Simulation summary

When a pair of neutral Ne and Hg atoms in vacuum (lowest electronic state found) is calculated with scalar-relativistic r2SCAN, the energy of the HOMO with the atoms 2 Å apart is -6.11 eV, the energy of the HOMO with the atoms 2.2 Å apart is -6.44 eV, the energy of the HOMO with the atoms 2.4 Å apart is -6.65 eV, the energy of the HOMO with the atoms 2.6 Å apart is -6.79 eV, the energy of the HOMO with the atoms 2.8 Å apart is -6.88 eV and the energy of the HOMO with the atoms 3 Å apart is -6.93 eV. We ran scalar-relativistic r2SCAN on an isolated pair of neutral Si and In atoms (lowest electronic state found) and found that its energy of the HOMO with the atoms 0.6 Å apart is -1.87 eV, its energy of the HOMO with the atoms 0.7 Å apart is -5.08 eV, its energy of the HOMO with the atoms 0.8 Å apart is -7.02 eV, its energy of the HOMO with the atoms 0.9 Å apart is -6.39 eV, its energy of the HOMO with the atoms 1 Å apart is -6.29 eV and its energy of the HOMO with the atoms 1.1 Å apart is -6.03 eV. When a pair of neutral Ne and Ta atoms in vacuum (lowest electronic state found) is calculated with scalar-relativistic r2SCAN, the energy of the HOMO with the atoms 2 Å apart is -4.20 eV, the energy of the HOMO with the atoms 2.2 Å apart is -4.29 eV, the energy of the HOMO with the atoms 2.4 Å apart is -4.38 eV, the energy of the HOMO with the atoms 2.6 Å apart is -4.47 eV, the energy of the HOMO with the atoms 2.8 Å apart is -4.54 eV and the energy of the HOMO with the atoms 3 Å apart is -4.59 eV. We ran scalar-relativistic r2SCAN on a pair of neutral Na and Nb atoms in vacuum (lowest electronic state found) and found that its energy of the HOMO with the atoms 1.1 Å apart is -3.34 eV, its energy of the HOMO with the atoms 1.2 Å apart is -3.81 eV, its energy of the HOMO with the atoms 1.3 Å apart is -3.89 eV, its energy of the HOMO with the atoms 1.4 Å apart is -3.76 eV, its energy of the HOMO with the atoms 1.5 Å apart is -3.67 eV and its energy of the HOMO with the atoms 1.6 Å apart is -3.61 eV. We ran scalar-relativistic r2SCAN on an isolated pair of neutral K and Os atoms (lowest electronic state found) and found that its energy of the HOMO with the atoms 2.2 Å apart is -3.94 eV and its energy of the HOMO with the atoms 2.4 Å apart is -3.59 eV. When a pair of neutral Cu and Ir atoms in vacuum (lowest electronic state found) is calculated with scalar-relativistic r2SCAN, the energy of the HOMO with the atoms 1.4 Å apart is -4.53 eV, the energy of the HOMO with the atoms 1.5 Å apart is -4.57 eV, the energy of the HOMO with the atoms 1.6 Å apart is -4.44 eV, the energy of the HOMO with the atoms 1.8 Å apart is -4.44 eV, the energy of the HOMO with the atoms 2 Å apart is -4.48 eV and the energy of the HOMO with the atoms 2.2 Å apart is -4.51 eV. When a pair of neutral Ti and Te atoms in vacuum (lowest electronic state found) is calculated with scalar-relativistic r2SCAN, the energy of the HOMO with the atoms 0.25 Å apart is -2.06 eV, the energy of the HOMO with the atoms 0.3 Å apart is -5.11 eV, the energy of the HOMO with the atoms 0.35 Å apart is -5.14 eV, the energy of the HOMO with the atoms 0.4 Å apart is -5.24 eV, the energy of the HOMO with the atoms 0.45 Å apart is -5.00 eV and the energy of the HOMO with the atoms 0.5 Å apart is -5.37 eV. We ran scalar-relativistic r2SCAN on a pair of neutral Sn and W atoms in vacuum (lowest electronic state found) and found that its energy of the HOMO with the atoms 0.4 Å apart is -4.61 eV, its energy of the HOMO with the atoms 0.45 Å apart is -4.89 eV, its energy of the HOMO with the atoms 0.5 Å apart is -4.95 eV, its energy of the HOMO with the atoms 0.6 Å apart is -5.85 eV, its energy of the HOMO with the atoms 0.7 Å apart is -5.42 eV and its energy of the HOMO with the atoms 0.8 Å apart is -5.18 eV. When a pair of neutral Zn and Pd atoms in vacuum (lowest electronic state found) is calculated with scalar-relativistic r2SCAN, the energy of the HOMO with the atoms 2.2 Å apart is -4.70 eV. We ran scalar-relativistic r2SCAN on a pair of neutral Fe and Hf atoms in vacuum (lowest electronic state found) and found that its energy of the HOMO with the atoms 1.3 Å apart is -3.83 eV, its energy of the HOMO with the atoms 1.4 Å apart is -3.95 eV, its energy of the HOMO with the atoms 1.5 Å apart is -4.08 eV, its energy of the HOMO with the atoms 1.6 Å apart is -4.23 eV and its energy of the HOMO with the atoms 1.8 Å apart is -3.51 eV. When a pair of neutral Ne and Ru atoms in vacuum (lowest electronic state found) is calculated with scalar-relativistic r2SCAN, the energy of the HOMO with the atoms 0.2 Å apart is -4.70 eV, the energy of the HOMO with the atoms 0.25 Å apart is -3.83 eV, the energy of the HOMO with the atoms 0.3 Å apart is -3.97 eV, the energy of the HOMO with the atoms 0.35 Å apart is -4.31 eV, the energy of the HOMO with the atoms 0.4 Å apart is -4.54 eV and the energy of the HOMO with the atoms 0.45 Å apart is -4.18 eV. When a pair of neutral Al and Cl atoms in vacuum (lowest electronic state found) is calculated with scalar-relativistic r2SCAN, the energy of the HOMO with the atoms 0.125 Å apart is -4.68 eV, the energy of the HOMO with the atoms 0.15 Å apart is -5.14 eV, the energy of the HOMO with the atoms 0.2 Å apart is -5.83 eV, the energy of the HOMO with the atoms 0.25 Å apart is -6.29 eV, the energy of the HOMO with the atoms 0.3 Å apart is -5.95 eV and the energy of the HOMO with the atoms 0.35 Å apart is -5.97 eV. When an isolated pair of neutral Co and Ba atoms (lowest electronic state found) is calculated with scalar-relativistic r2SCAN, the energy of the HOMO with the atoms 0.3 Å apart is -3.09 eV, the energy of the HOMO with the atoms 0.35 Å apart is -5.45 eV, the energy of the HOMO with the atoms 0.4 Å apart is -3.95 eV, the energy of the HOMO with the atoms 0.45 Å apart is -2.33 eV, the energy of the HOMO with the atoms 0.5 Å apart is -3.36 eV and the energy of the HOMO with the atoms 0.6 Å apart is -3.16 eV. When an isolated pair of neutral Cr atoms (lowest electronic state found) is calculated with scalar-relativistic r2SCAN, the energy of the HOMO with the atoms 1.8 Å apart is -4.44 eV. We ran scalar-relativistic r2SCAN on a pair of neutral Hg and Tl atoms in vacuum (lowest electronic state found) and found that its energy of the HOMO with the atoms 1 Å apart is -6.78 eV, its energy of the HOMO with the atoms 1.1 Å apart is -6.01 eV, its energy of the HOMO with the atoms 1.2 Å apart is -5.06 eV, its energy of the HOMO with the atoms 1.3 Å apart is -4.80 eV, its energy of the HOMO with the atoms 1.4 Å apart is -5.16 eV and its energy of the HOMO with the atoms 1.5 Å apart is -4.81 eV. When an isolated pair of neutral Ni and In atoms (lowest electronic state found) is calculated with scalar-relativistic r2SCAN, the energy of the HOMO with the atoms 2.2 Å apart is -4.47 eV. We ran scalar-relativistic r2SCAN on a pair of neutral Nb and Xe atoms in vacuum (lowest electronic state found) and found that its energy of the HOMO with the atoms 2.4 Å apart is -3.21 eV, its energy of the HOMO with the atoms 2.6 Å apart is -3.22 eV, its energy of the HOMO with the atoms 2.8 Å apart is -3.26 eV and its energy of the HOMO with the atoms 3 Å apart is -3.32 eV. We ran scalar-relativistic r2SCAN on a pair of neutral Zn and Tc atoms in vacuum (lowest electronic state found) and found that its energy of the HOMO with the atoms 1.3 Å apart is -4.60 eV, its energy of the HOMO with the atoms 1.4 Å apart is -4.20 eV, its energy of the HOMO with the atoms 1.5 Å apart is -4.41 eV, its energy of the HOMO with the atoms 1.6 Å apart is -4.23 eV, its energy of the HOMO with the atoms 1.8 Å apart is -3.92 eV and its energy of the HOMO with the atoms 2 Å apart is -3.64 eV. We ran scalar-relativistic r2SCAN on an isolated pair of neutral Se and Sn atoms (lowest electronic state found) and found that its energy of the HOMO with the atoms 1.3 Å apart is -4.35 eV, its energy of the HOMO with the atoms 1.4 Å apart is -4.69 eV, its energy of the HOMO with the atoms 1.5 Å apart is -5.02 eV, its energy of the HOMO with the atoms 1.6 Å apart is -5.33 eV, its energy of the HOMO with the atoms 1.8 Å apart is -5.86 eV and its energy of the HOMO with the atoms 2 Å apart is -6.25 eV. When an isolated pair of neutral S and Zr atoms (lowest electronic state found) is calculated with scalar-relativistic r2SCAN, the energy of the HOMO with the atoms 0.2 Å apart is -3.71 eV, the energy of the HOMO with the atoms 0.25 Å apart is -3.69 eV, the energy of the HOMO with the atoms 0.3 Å apart is -3.54 eV, the energy of the HOMO with the atoms 0.35 Å apart is -3.40 eV, the energy of the HOMO with the atoms 0.4 Å apart is -2.72 eV and the energy of the HOMO with the atoms 0.45 Å apart is -5.37 eV. We ran scalar-relativistic r2SCAN on a pair of neutral Mn and Ge atoms in vacuum (lowest electronic state found) and found that its energy of the HOMO with the atoms 0.25 Å apart is -4.76 eV, its energy of the HOMO with the atoms 0.3 Å apart is -3.40 eV, its energy of the HOMO with the atoms 0.35 Å apart is -3.63 eV, its energy of the HOMO with the atoms 0.4 Å apart is -5.10 eV, its energy of the HOMO with the atoms 0.45 Å apart is -5.26 eV and its energy of the HOMO with the atoms 0.5 Å apart is -5.25 eV. We ran scalar-relativistic r2SCAN on a pair of neutral Ca and Sc atoms in vacuum (lowest electronic state found) and found that its energy of the HOMO with the atoms 1.8 Å apart is -2.13 eV, its energy of the HOMO with the atoms 2 Å apart is -2.64 eV, its energy of the HOMO with the atoms 2.2 Å apart is -2.70 eV, its energy of the HOMO with the atoms 2.4 Å apart is -2.68 eV, its energy of the HOMO with the atoms 2.6 Å apart is -3.15 eV and its energy of the HOMO with the atoms 2.8 Å apart is -3.22 eV. We ran scalar-relativistic r2SCAN on a pair of neutral I and Os atoms in vacuum (lowest electronic state found) and found that its energy of the HOMO with the atoms 0.4 Å apart is -2.80 eV, its energy of the HOMO with the atoms 0.45 Å apart is -5.65 eV, its energy of the HOMO with the atoms 0.5 Å apart is -6.31 eV, its energy of the HOMO with the atoms 0.6 Å apart is -1.90 eV, its energy of the HOMO with the atoms 0.7 Å apart is -3.13 eV and its energy of the HOMO with the atoms 0.8 Å apart is -3.81 eV. We ran scalar-relativistic r2SCAN on a pair of neutral C and Ni atoms in vacuum (lowest electronic state found) and found that its energy of the HOMO with the atoms 1.4 Å apart is -5.22 eV. We ran scalar-relativistic r2SCAN on a pair of neutral Co and W atoms in vacuum (lowest electronic state found) and found that its energy of the HOMO with the atoms 0.7 Å apart is -3.84 eV, its energy of the HOMO with the atoms 0.8 Å apart is -4.64 eV, its energy of the HOMO with the atoms 0.9 Å apart is -4.51 eV, its energy of the HOMO with the atoms 1 Å apart is -4.42 eV, its energy of the HOMO with the atoms 1.1 Å apart is -3.66 eV and its energy of the HOMO with the atoms 1.2 Å apart is -3.81 eV. We ran scalar-relativistic r2SCAN on a pair of neutral He and Br atoms in vacuum (lowest electronic state found) and found that its energy of the HOMO with the atoms 2.2 Å apart is -7.65 eV, its energy of the HOMO with the atoms 2.4 Å apart is -7.68 eV, its energy of the HOMO with the atoms 2.6 Å apart is -7.71 eV and its energy of the HOMO with the atoms 2.8 Å apart is -7.72 eV. When an isolated pair of neutral Be and Te atoms (lowest electronic state found) is calculated with scalar-relativistic r2SCAN, the energy of the HOMO with the atoms 1.5 Å apart is -6.64 eV, the energy of the HOMO with the atoms 1.6 Å apart is -6.36 eV, the energy of the HOMO with the atoms 1.8 Å apart is -5.95 eV and the energy of the HOMO with the atoms 2 Å apart is -5.65 eV. We ran scalar-relativistic r2SCAN on a pair of neutral Be and Rb atoms in vacuum (lowest electronic state found) and found that its energy of the HOMO with the atoms 0.35 Å apart is -3.30 eV, its energy of the HOMO with the atoms 0.4 Å apart is -3.25 eV, its energy of the HOMO with the atoms 0.45 Å apart is -3.26 eV, its energy of the HOMO with the atoms 0.5 Å apart is -3.31 eV, its energy of the HOMO with the atoms 0.6 Å apart is -3.35 eV and its energy of the HOMO with the atoms 0.7 Å apart is -3.10 eV. We ran scalar-relativistic r2SCAN on a pair of neutral Mo and Au atoms in vacuum (lowest electronic state found) and found that its energy of the HOMO with the atoms 0.35 Å apart is -2.22 eV, its energy of the HOMO with the atoms 0.4 Å apart is -3.15 eV, its energy of the HOMO with the atoms 0.45 Å apart is -3.32 eV, its energy of the HOMO with the atoms 0.5 Å apart is -3.22 eV, its energy of the HOMO with the atoms 0.6 Å apart is -3.32 eV and its energy of the HOMO with the atoms 0.7 Å apart is -4.40 eV. When a pair of neutral Rb and Tl atoms in vacuum (lowest electronic state found) is calculated with scalar-relativistic r2SCAN, the energy of the HOMO with the atoms 2.4 Å apart is -2.57 eV, the energy of the HOMO with the atoms 2.6 Å apart is -2.48 eV, the energy of the HOMO with the atoms 2.8 Å apart is -2.40 eV and the energy of the HOMO with the atoms 3 Å apart is -2.71 eV. When a pair of neutral Xe and Ba atoms in vacuum (lowest electronic state found) is calculated with scalar-relativistic r2SCAN, the energy of the HOMO with the atoms 3.75 Å apart is -2.98 eV, the energy of the HOMO with the atoms 4 Å apart is -3.05 eV and the energy of the HOMO with the atoms 4.4 Å apart is -3.14 eV. When an isolated pair of neutral B and Br atoms (lowest electronic state found) is calculated with scalar-relativistic r2SCAN, the energy of the HOMO with the atoms 1.5 Å apart is -5.20 eV and the energy of the HOMO with the atoms 1.6 Å apart is -5.50 eV.